When a freestanding (-111)-oriented monoclinic HfO₂ (P21/c) thin film with a thickness of 5 cation layers (1 HF adsorbed on each surface per 44 Å² cell) is calculated with one-shot HSE06 on r2SCAN+rVV10 orbitals and geometries (remark: not checked against measurements; sensitive to the arrangement of H), the shift in bulk-based ionization potential from the bare-slab value (averaged over both surfaces) is -0.40 eV.